Computed values

According to r2SCAN, a complex of fluorine at the oxygen position and interstitial hydrogen in ordered Hf0.5Zr0.5O2 [Pc] (on the O site with 1 Hf + 2 Zr neighbours at a mean 2.11 Å, net spin 0 μB at charge 0 and 1 μB at charge -1) (remark: one charge is never the lowest (negative U); such values missed their lab check) has a Franck–Condon relaxation energy in charge state 0 after a vertical transition from charge state -1 of 0.96 eV, a Huang–Rhys factor S for relaxation in charge state 0 from the geometry of charge state -1 of 36, an effective phonon frequency ħΩ for charge state 0 in the 0/-1 configuration coordinate diagram of 21 meV and an effective phonon frequency ħΩ for charge state -1 in the 0/-1 configuration coordinate diagram of 21 meV. According to rev-vdW-DF2, the transition state for diffusion of C into the Ru(10-11) surface (1.5 C atoms/nm², between its most stable site up to 2.15 Å deep and that 2.15 to 4.3 Å deep) has a vertical position of C above the clean surface's outermost atoms of -3.41 Å, a closest carbon–ruthenium contact distance of 1.84 Å and a Bader effective charge of C of -0.63 e. At the HSE06 ΔSCF on r2SCAN+rVV10 geometries level, a surface O atom (bonded to Ti, and to Ti of the adsorbate; level with the adsorbate-free surface's top heavy atom; one of 2 alike) beside the adsorbed product of the step (O)2TiCl2* + H2O → (O)2TiCl(OH)* + HCl (earlier: TiCl4 binds at O-H and loses Cl as HCl, then the grafted group loses Cl as HCl to another O-H) on hydroxylated anatase TiO2(001), with 4.7 terminal OH per nm² (coverage 0.78 per nm²) (remark: its lab check passed, but had no case like this; the real surface's full reconstruction is left out; the product may have lower forms) shows a binding energy E_b of the oxygen 1s level with respect to the vacuum level of the surface without adsorbates (calibrated to one measured line) of 536.00 eV and an E_B(O 1s) − E_B(substrate O 1s) of 0.25 eV. At the DD-PBE0 on HSE06 geometries level, a complex of boron at the silicon position and magnesium at the silicon position in 4H-SiC (4H polytype, charge 0, spin 3/2, on the quasi-cubic site of Si and the quasi-cubic site of Si, about C1 symmetry, nucleus: Mg with 4 C at 2.12 to 2.16 Å, part of the defect, 2.12 Å from the atom with the most spin) (remark: the ground state is unsure; the sign means little, as η is near 1) shows a ²⁵Mg quadrupolar coupling constant C_Q of 3.24 MHz. According to LAK on r2SCAN geometries, a Ga atom (bonded to 5 O; 3.96 Å from the defect) at an O vacancy (charge 0; the missing O was bonded to 4 Zn; nearest metals Zn at 1.8 Å, Zn at 1.8 Å, Zn at 1.9 Å, Zn at 3.0 Å and Ga at 3.3 Å) in amorphous Ga-Zn oxide (Ga:Zn = 1:1) (remark: such values missed their lab check; a learned potential made the glass) has a ⁷¹Ga C_Q of 25.0 MHz. According to PBEsol, the band of the Mo-Cl stretch of Cl bonded to Mo (mixed with the skeletal bend at Mo bonded to Cl and three O; one mode per cell) at the reacting site before the step O-H* + O-MoO2Cl* → (O)2MoO2* + HCl (earlier: MoO2Cl2 binds at O-H and loses Cl as HCl) on silicon (100)-(2×1) surface with one OH group and one hydrogen atom per dimer and the groups lined up on one side of the row (1.2 nm² cell) (remark: not checked against measurements; another conformer than in r2SCAN+rVV10; rough, from few k-points) has a sum of the two in-plane components of the infrared intensity per cell of 58 km/mol. According to r2SCAN-D4//ωB97X-D3(BJ), the bimolecular oxidative-addition reaction between Mo(CO)5(g) and HBr(g) producing MoHBr(CO)5(g) (remark: the same calculation in ωB97M-V missed its lab check on activation energies; part of the path wasn't followed, so the barrier may be higher) has a singlet TS enthalpy at 298 K with respect to the isolated reactants (step 2 of 2) of -40.7 kJ/mol. At the LDA on PBEsol geometries level, antisite disorder in Ru2Al3 [I4/mmm] (long-range order parameter 0.50, where 1 is ordered and 0 random, begun with parallel moments) (remark: a cell changed shape, which a film might not allow; relaxed without spin) shows a site-averaged absolute magnetic moment of 0.00 Bohr magnetons and a maximum absolute atomic magnetic moment of 0.00 Bohr magnetons. At the ωB97M-V/SMD//B3LYP-D4 level, peroxyacetic acid oxidation of the Si-Si bond in Si(OH)3-Si(SiH3)2GeH3, a cluster model of SiGe, in water (3 further explicit waters, etchant at 1 mol/L, multistep oxidation) (remark: this method missed its lab check) shows an electronic energy ΔE of the prereaction complex referenced to the free reactants of -54.5 kJ/mol, an electronic energy of TS1 (Si–O bond formation and H transfer) relative to the separated reactants of 4.7 kJ/mol, an electronic energy of INT1 (adduct) relative to the isolated reactants of -12.7 kJ/mol, a TS2 electronic energy (H transfer, vs. free reactants) of -12.0 kJ/mol, an electronic energy of the adduct intermediate IM2 with respect to the separated reactants of -29.1 kJ/mol and an electronic energy of the third transition state relative to the separated reactants (Si-O forms, Si-Si breaks, O-O breaks and H transfer) of -1.9 kJ/mol. According to HISS, Ge on Ga's site next to Mn on Ga's site in wurtzite GaN [P63mc] (net spin 4 μB at charge +1 and 5 μB at charge 0) (remark: this method missed its lab check) has a (+1/0) level relative to the valence band maximum of 1.27 eV and a (+1/0) level's depth below the conduction band minimum of 2.79 eV. At the binary-encounter-Bethe (BEB) theory on G0W0 levels//ωB97X-D3(BJ) level, gaseous SiPhCl2 (name: dichloro(phenyl)silicon) (remark: not checked against measurements) shows a 70 eV total electron ionisation (EI) cross-section of 23.7 Å², a 100 eV total electron ionisation (EI) cross-section of 22.7 Å², a 200 eV total electron ionisation (EI) cross-section of 17.6 Å², a 500 eV total electron ionisation (EI) cross-section of 10.1 Å² and a 1000 eV total electron ionisation (EI) cross-section of 6.06 Å². At the ωB97M-V//ωB97X-D3(BJ) level, an intermediate of the gas-phase ligand exchange Hf(N(CH3)2)4 + Al(CH3)2Cl → Hf(N(CH3)2)3Cl + Al(N(CH3)2)(CH3)2 (singlet, with both the old and the new bonds) (remark: not checked against measurements) shows an enthalpy at 298 K with respect to the infinitely separated reactants of -168.9 kJ/mol. At the DD-RSH-CAM level, interstitial copper in ordered Ga0.75Al0.25P [P-43m] (an ordered alloy) (remark: this charge state isn't settled) shows a shortest Cu–P separation, defect charge +1 of 2.40 Å and a shortest Cu–P separation, defect charge 0 of 2.41 Å. According to ωB97M-V/C-PCM//B3LYP-D4, the reaction in which HO2⁻ in water oxidizes the silicon–silicon bond of the Si model cluster SiH(SiH3)2-SiH3 (4 further explicit waters, etchant at 1 mol/L, an alternative to the lowest path found, multistep oxidation) (remark: this method missed its lab check) has a Gibbs free energy barrier at 25 °C (largest rise from the reactants or any preceding minimum) of 48.5 kJ/mol. At the r2SCAN level, a Ga atom (bonded to 4 O; to 5 O without the defect; 2.28 Å from the defect) at an O vacancy holding two H (charge +2; as one H on metal and a hydroxyl; the missing O was bonded to 2 Ga and 2 Zn; nearest metals Zn at 1.5 Å, Ga at 1.9 Å, Zn at 2.2 Å, Ga at 2.3 Å and Ga at 3.3 Å) in amorphous indium gallium zinc oxide with an atomic ratio of In:Ga:Zn = 1:3:2 (remark: not checked against measurements; a learned potential made the glass; without the cell's charged background, about 0.2 eV higher per unit of positive charge; with the core hole its sign may differ) shows an initial-state contribution to the Ga 1s binding energy shift from the average over Ga atoms in the defect-free film of 0.07 eV and an initial-state gallium 1s core-electron binding energy minus that of the same atom without the defect of 0.06 eV. According to optB88-vdW//rev-vdW-DF2, AlF2I on Al-terminated Ni2Al3(10-11) (remark: the same calculation in rev-vdW-DF2 missed its lab check on binding energies) has an adsorption free energy in the harmonic approximation at 200 °C and 10 Pa of -1.47 eV, an adsorption free energy in the harmonic approximation at 300 °C and 10 Pa of -1.21 eV and an adsorption free energy in the harmonic approximation at 400 °C and 10 Pa of -0.95 eV. At the DD-r2SCAN + one-dimensional multiphonon theory with HSE06 coupling level, interstitial nickel in baddeleyite-type HfO2 (net spin 1 μB at charge -1 and 0 μB at charge -2) (remark: one charge is never the lowest (negative U); a lower electronic state was found; one vibration describes it poorly; the carrier changes its orbital on the way; such values missed their lab check badly, and real capture can be far faster) shows a direct nonradiative multiphonon electron capture cross section at room temperature, initial charge state -1 of 1.1e-18 cm². According to LAK on r2SCAN+rVV10 geometries, W-site-doped 2H-WS2 (P63/mmc) with an atomic ratio Hf/(W + Hf) of 4.17% (7.7×10²⁰ cm⁻³) (bulk layered crystal, periodic array of neutral dopants, at the undoped r2SCAN+rVV10 lattice, no spin-orbit coupling) (remark: not checked against measurements; its carriers just fill a band of the ordered array, and might be free in a random alloy) has an energy shift upon doping of the lowest component of the split valence band maximum of -0.752 eV, a VBM spectral weight (lowest split component) of 10 %, an E_v(doped) − E_v(undoped) for the second-lowest sublevel of the split edge of 0.149 eV and a spectral weight carried by the second-lowest component of the split valence band maximum of 88 %. At the r2SCAN ΔSCF on HSE06 geometries level, an added N atom (bonded to 2 Ga at 1.90 Å, 1 Al at 1.90 Å and 1 Zn at 2.06 Å; 0.9 Å into the amorphous InGaZn4O7 from the interface) at an O vacancy with added N (charge -1; 0.9 Å into the amorphous InGaZn4O7 from the interface) in a stack of amorphous Al2O3 film on amorphous InGaZn4O7 (remark: atoms' shifts narrowly missed their lab check; one small model of the interface) shows a N 1s photoelectron binding energy E_b (from the a-InGaZn4O7 valence-band top, scale anchored to one experimental line) of 394.73 eV. At the r2SCAN+rVV10 level, the band of the antisymmetric Si-C stretch of CH3 bonded to Si (mixed with the rock of CH3 bonded to Si; one mode per cell) at the reacting site before the step O-SiMe3* + MgCp2 → O-Mg(C5H5)* + Si(C5H5)Me3 (earlier: SiMe3(NMe2) binds at O-H and loses NMe2 as HNMe2) on (101) surface of α-cristobalite SiO2 with 4.9 Q³ silanols/nm² (1.6 nm² cell) shows a bond length averaged over the stretching bonds of 1.860 Å and a longitudinal interatomic force constant (Cartesian IFC) of the bond of 15.3 eV/Å². According to LDA, rock-salt AlN co-doped with 4.17 at.% Li and 4.17 at.% P (cation basis) (stress-free, one quasi-random Al44Li2P2N48 cell) (remark: not checked against measurements) has a lattice constant a of 4.008 Å. At the binary-encounter-Bethe (BEB) theory on G0W0 levels//ωB97X-D3(BJ) level, gaseous IrH2F2 (name: difluorodihydridoiridium) (remark: not checked against measurements) shows a 10 eV total electron ionisation (EI) cross-section of 0.00473 Å², a 12 eV total electron ionisation (EI) cross-section of 0.191 Å², a 15 eV total electron ionisation (EI) cross-section of 0.770 Å², a 20 eV total electron ionisation (EI) cross-section of 2.74 Å², a 30 eV total electron ionisation (EI) cross-section of 5.63 Å² and a 50 eV total electron ionisation (EI) cross-section of 8.20 Å². At the HISS level, substitutional nitrogen (N_O) with additional hydrogen near the a-Al2O3/a-InGaZnO4 heterointerface (2.5 Å into the amorphous InGaZnO4 from interface 1) (remark: one site in one model; a metastable level in HSE06; the glass itself may hold the carrier; the passivant doesn't stay bonded at the defect; includes a wider rearrangement of the stack; an unsure charge correction; the same calculation in HSE06 missed its lab check) shows a thermodynamic transition level ε(+5/+4) relative to the valence band maximum of amorphous InGaZnO4 of 3.50 eV. According to RPBE on rescaled rev-vdW-DF2 geometries, Rh-substituted TaSi2(10-12) (Si-terminated, one Si → Rh, site depth 0.4 Å) (remark: the same calculation in rev-vdW-DF2 missed its lab check on pure metals) has an energy to replace one silicon atom with rhodium using the elemental solids as reservoirs of 0.52 eV and a seg. energy (ref. like site at depth 4.2 Å, negative favors this site) of -0.54 eV. At the PBEsol level, Bi hopping along the Cu/TiN coincidence interface (Cu(111) ∥ TiN(111), Ti-terminated) (matched at 4:3 surface cells, rotated by 30°, TiN strained by -2.4% and -2.4%) (remark: the same calculation in r2SCAN missed its lab check; an idealized interface) shows a segregation energy from the energetically most favorable site in bulk copper (negative if exothermic) of -0.43 eV. According to rev-vdW-DF2, an ordered monolayer of the thiol C11H25NS (R-SH → RS* + ½ H2, R = 11-aminoundecyl) on unmodified rhodium (111) (5.36 molecules per nm², 1 per cell) (remark: not checked against measurements) has an average reaction energy per adsorbate (uncoated surface and gas as reference, negative = favourable) of -2.77 eV, a reaction energy per unit area relative to the uncoated surface and gas-phase molecules (negative = favorable) of -14.9 eV/nm² and a substrate workfunction (WF) before SAM deposition of 5.46 eV. At the RPBE ΔSCF on r2SCAN+rVV10 geometries level, an N atom (bonded to 2 H and C, and to Ir of the surface) of intact adsorbed MeNH2 on Ir(111) (clean surface) (coverage 0.98 per nm²) (remark: its lab check passed, but had no case like this) shows a binding energy of the N 1s photoemission line (zero at the Fermi level, calibrated using one measured line) of 399.98 eV. At the r2SCAN level, an In atom (bonded to 5 O; to 6 O without the defect; 2.25 Å from the defect) at an O vacancy (charge +2; the missing O was bonded to 2 In and 1 Ga; nearest metals Ga at 2.1 Å, In at 2.2 Å, In at 2.3 Å, In at 3.2 Å and Zn at 3.3 Å) in amorphous indium gallium zinc oxide with an atomic ratio of In:Ga:Zn = 3:1:1 (remark: not checked against measurements; a learned potential made the glass; includes a lasting rearrangement of the glass; without the cell's charged background, about 0.2 eV higher per unit of positive charge; with the core hole its sign may differ) shows an initial-state contribution to the In 1s binding energy shift from the average over In atoms in the defect-free film of -0.03 eV and an initial-state indium 1s core-electron binding energy minus that of the same atom without the defect of 0.30 eV. At the LDA level, wurtzite AlN with Mg on 4.17% of the cation sites and Ge on 4.17% of the cation sites (stress-free, one quasi-random Al44Mg2Ge2N48 cell, lowest unconstrained path found for polarization reversal in 48 formula units) (remark: not checked against measurements) shows a polarization switching barrier of 92.4 meV per formula unit. At the HSE06//r2SCAN+rVV10 level, a rearranged, otherwise clean β-Si3N4(0001) slab with HF adsorbed at an areal density of 1.3 nm⁻² (1.50 nm² cell) shows an E_vac(modified) − E_vac(unmodified), each relative to the potential deep in the slab of -0.38 eV. According to r2SCAN, diffusion of Cu_i along the (10-12) twin interface in TaN (WC type) (remark: not checked against measurements; a path might leave an antisite behind) has a lowest activation energy for migration along the boundary minus that in the bulk of -3.81 eV and a migration barrier in the easiest direction minus the bulk's, plus the segregation energy of -9.02 eV. At the rev-vdW-DF2 on r2SCAN+rVV10 geometries level, one N atom on free-standing monolayer 1H-WS2 with one S vacancy in the upper face (where it lands from below) shows a total magnetic moment of 1 Bohr magnetons.